Relaxed structures from a DFT study of the reaction CH3C(CH2)(CH3)N* → CH3C(CH2)CH3* + N* on Si-terminated Mo3Si(110) precovered with 14.8 Si per nm²

They can include metastable forms and reference structures, such as a clean host or a free molecule. Learned potentials proposed many of the starting structures, and made any amorphous part.

A slab (Mo48Si44), relaxed in rev-vdW-DF2 with the first 32 atoms held:
92
Lattice="11.9807 0 0 -3.9936 11.2955 0 0 0 27.5" pbc="T T F"
Si 5.99 0 6
Si 9.984 1.412 6
Si 1.997 2.824 6
Si 5.99 4.236 6
Si -1.997 5.648 6
Si 1.997 7.06 6
Si 5.99 8.472 6
Si -1.997 9.884 6
Mo 0.499 0.706 6.865
Mo 3.494 0.706 6.865
Mo -0.499 3.53 6.865
Mo 8.486 3.53 6.865
Mo 4.493 6.354 6.865
Mo 7.488 6.354 6.865
Mo 0.499 9.178 6.865
Mo 3.494 9.178 6.865
Mo 7.987 0.706 7.729
Mo 5.99 2.118 7.729
Mo 3.994 3.53 7.729
Mo 1.997 4.942 7.729
Mo 0 6.354 7.729
Mo -1.997 7.766 7.729
Mo 7.987 9.178 7.729
Mo 5.99 10.589 7.729
Mo 1.498 2.118 8.594
Mo 10.483 2.118 8.594
Mo 6.489 4.942 8.594
Mo 9.485 4.942 8.594
Mo 2.496 7.766 8.594
Mo 5.491 7.766 8.594
Mo -1.498 10.589 8.594
Mo 1.498 10.589 8.594
Si 0.003 0.001 9.426
Si 3.986 1.411 9.397
Si 0.002 4.244 9.444
Si -0.007 8.472 9.421
Si 3.997 9.882 9.429
Si 7.987 2.825 9.471
Si 3.993 5.636 9.478
Si 7.981 7.049 9.477
Mo 9.42 0.649 10.302
Mo 6.53 0.768 10.32
Mo 5.459 3.486 10.319
Mo -1.466 6.4 10.324
Mo -2.54 9.105 10.318
Mo 6.555 9.236 10.294
Mo 2.529 3.585 10.373
Mo 1.481 6.293 10.357
Mo 1.988 0.725 11.108
Mo -0.013 2.123 11.086
Mo 4.001 7.76 11.123
Mo 2.021 9.151 11.068
Mo 0.025 10.593 11.114
Mo 9.954 3.523 11.167
Mo 7.983 4.944 11.191
Mo 6.007 6.369 11.205
Mo 4.374 2.012 12.014
Mo -0.364 7.879 12.086
Mo 7.615 10.75 12.13
Mo 0.447 4.734 12.192
Mo 4.347 10.45 12.171
Mo 7.53 2.188 12.305
Mo 3.53 5.092 12.309
Mo 8.499 7.723 12.336
Si 9.959 1.299 12.628
Si 6.052 8.627 12.625
Si 6.001 0.053 12.677
Si -1.974 9.912 12.665
Si 1.995 2.75 12.796
Si 5.887 4.088 12.755
Si -1.888 5.744 12.77
Si 1.942 7.048 12.796
Si -0.965 3.279 13.683
Si 4.944 6.67 13.735
Si 2.709 9.109 13.699
Si 0.389 9.852 13.663
Si 1.338 0.661 13.799
Si 8.652 3.953 13.761
Si 7.268 5.95 13.763
Si 3.856 3.18 14.286
Si -0.01 6.502 14.306
Si 5.696 1.674 14.357
Si 1.742 4.921 14.366
Si -1.731 8.153 14.398
Si 8.607 0.391 14.451
Si 7.411 9.472 14.454
Si 11.111 0.638 14.688
Si 4.898 9.147 14.71
Si -1.317 10.458 15.236
Si 7.683 2.37 15.339
Si 8.246 7.45 15.345
Si 3.811 5.237 15.379
